formula  system  functional  remark  result
bare Ni(111)  ordered monolayer of the amine C10H6F17N (R-NH2 → RNH2*, R = 1H,1H,2H,2H-perfluorodecyl), 2.4 molecules per nm², 1 per cell  BEEF-vdW on rev-vdW-DF2 geometries  this kind of calculation missed its lab check; such changes were mostly too negative  work function shift relative to the uncoated surface -1.05 eV
F_O in amorphous Ga-Zn oxide (Ga:Zn = 1:1)  O site, originally CN = 3 with r(O–Ga) = 1.85, 1.86, 1.87 Å, EC − EF = 0, w.r.t. ½F2 and ½O2  HISS  a learned potential made the glass; not checked against measurements; one site in one model  defect formation energy E^f[X^q] for q = +1 0.48 eV
Sn_i in amorphous Pd80Si20  starting positions at the largest voids, after relaxation, mean over sites  PBEsol on r2SCAN geometries  not checked against measurements; a learned potential made the glass  solution energy with respect to elemental bulk Sn -0.65 eV; solution energy at the transition state of the lowest-barrier hop (bulk Sn reference) 0.39 eV
Si(100)-(2×1)-H phase with all dimers doubly occupied as H–Si–Si–H  band of the bend of SiH bonded to three Si (4 modes per cell) at the reacting site before the step Si-H* + MoO2Cl2 → Si-MoO2Cl* + HCl, cell area 1.2 nm²  r2SCAN+rVV10  not checked against measurements  surface-normal component of the infrared intensity per cell 0.5 km/mol
gas-phase reaction MoCp2 + SiF(OH)(OSiH3)2 → MoH(OSiF(OSiH3)2)Cp2  second reactant: a molecular model of a silanol beside a fluoride; surface modeled: silica  ωB97M-V//ωB97X-D3(BJ)  -  Eckart tunnelling factor κ for the highest singlet-path TS at 100 °C 2.7; Eckart tunnelling factor κ for the highest singlet-path TS at 200 °C 1.8; Eckart tunnelling factor κ for the highest singlet-path TS at 300 °C 1.5; Eckart tunnelling factor κ for the highest singlet-path TS at 400 °C 1.3
complex of one nitrogen vacancy and 2 hydrogen atoms near the interface of Al2SiO5 on GaN(0001)  1.5 Å deep in GaN, interface 1, Ga-face (0001) GaN/Al2SiO5  r2SCAN meta-GGA  one site in one model; the defect moves or rebonds away from this site; includes a wider rearrangement of the stack; the passivant doesn't stay bonded at the defect; an unsure charge correction; not checked against measurements  binding energy (positive if bound) relative to 2 separate atoms of interstitial H 5.1 Å into the GaN (Fermi level at the VBM of GaN) 0.51 eV
bixbyite yttrium sesquioxide  Au interstitial (Au(i)), at the global minimum of its migration energy profile  r2SCAN meta-GGA  not checked against measurements  algebraically smallest eigenvalue of Pij, the elastic dipole tensor, in the +1 charge state with EF at the valence-band edge (positive if the crystal expands) 7.1 eV; intermediate principal double-force moment of the defect (elastic dipole, positive = expansive), charge +1, Fermi level at the top of the valence band 16.2 eV; largest principal elastic dipole component, q = +1, Fermi level referenced to and set at the VBM (positive sign for lattice dilation) 20.1 eV
single Fe adatom on uncoated GaN(10-10)  -  rev-vdW-DF2  the same calculation in r2SCAN+rVV10 missed its lab check on barriers; the adatom is metastable, as it's lower once it enters or rearranges the surface  Ea for hopping along the fast-diffusion direction 0.288 eV; hopping diffusion barrier E_hop along the next-easiest direction after the easiest 1.312 eV